Computed values

orthorhombic rubidium orthoborate (Cmcm), spin polarization neglected; PBE; ΔEf -1.9 eV/atom
monoclinic yttrium oxytungstate (P2/c); r²SCAN; calculated density 6.79 g/cm^3; E_hull (compound itself excluded from the hull) -52 meV atom⁻¹; crystal binding energy relative to isolated atoms 7.02 eV/atom; vs experimental value: Y2WO6 (P21/m): density 6630 kg/m³
ferroelectric sodium nitrite; PBE; shear modulus μ 11.2 GPa; tensile modulus 29 GPa
orthorhombic YMO, double counting: following, kelvin: 600; PBEsol+DMFT at 600 K; magnetic-ion contribution to the states at the poorer edge of that gap 65 %
orthorhombic TlFeO₂ (Ima2); r2SCAN linear response, Monte Carlo; antiferromagnetic ordering temperature T_N from linear-response exchange parameters 948 K
rhombohedral Li₃MgNi₄O₈ (R-3m); r²SCAN; maximum local moment m_max 1.65 Bohr magnetons; μ_0M_s 0.43 T; abs(P(EF)) 100 %; min(E_non-FM) − EFM 5 meV per magnetic atom
orthorhombic Cs₃MnAs₂ (Ibam); r2SCAN+rVV10; maximum local moment m_max 3.92 Bohr magnetons; μ_0M_s 0.21 T; abs(P(EF)) 100 %; min(E_non-FM) − EFM 20 meV per magnetic atom
MgSO3 (P-43m); PBE; volume per atom 26 A^3/atom
monoclinic Hg₃Mn₂S₃ (Cm); r2SCAN+rVV10; ΔEf -0.5 eV/atom
Ta2CN (P63/mmc); r²SCAN; shear modulus μ 205 GPa; tensile modulus 512 GPa
321 phase Nb₃CAs₂; PBE; calculated density 7.87 g/cm^3; E_hull (compound itself excluded from the hull) -12 meV atom⁻¹; crystal binding energy relative to isolated atoms 6.48 eV/atom; density of states at the Fermi energy 0.27 per eV per atom
triclinic Na₅LiSi₂O₇ (P1); r²SCAN; calculated density 2.60 g/cm^3; E_hull (compound itself excluded from the hull) 56 meV atom⁻¹; crystal binding energy relative to isolated atoms 4.79 eV/atom
monoclinic LiCrV₆O₈ (C2/m); r2SCAN+U; ΔEf -2.2 eV/atom
rhombohedral Hf₂AsTe₂ (R-3m); r2SCAN+rVV10; volume per atom 26 A^3/atom
cubic Th₆Mn₂₃ (Fm-3m); r²SCAN; maximum local moment m_max 3.82 Bohr magnetons; μ_0M_s 0.65 T; abs(P(EF)) 2 %; min(E_non-FM) − EFM -238 meV per magnetic atom
trigonal LiAgCr₂O₄ (P-3m1); r2SCAN+U; calculated density 5.69 g/cm^3; E_hull (compound itself excluded from the hull) 4 meV atom⁻¹
TlF (Pbcm); r2SCAN+rVV10; shear modulus μ 9 GPa; tensile modulus 24 GPa
orthorhombic CsLuMgO₃ (Cmcm); HSE06; theoretical Eg^dir 5.07 eV
defect chalcopyrite mercury gallium telluride (I-4); HSE06+D3; theoretical Eg^dir 1.63 eV; calculated density 6.64 g/cm^3; E_hull (compound itself excluded from the hull) -21 meV atom⁻¹; vs experimental value: density 6.42 g/cm³ (direct experimental density, not x-ray)
GaCrS3 (C2/m); PBE; theoretical electronic band gap 0.6 eV
AgNiCl3 (R-3c); HSE06; theoretical electronic band gap 3.5 eV
1:2 ordered perovskite barium calcium niobate; HSE06; theoretical Eg^dir 4.43 eV
ullmannite-type IrSbSe; r2SCAN+rVV10; volume per atom 20 A^3/atom
rhombohedral CaC₄ (R-3m); r2SCAN+rVV10; volume per atom 13 A^3/atom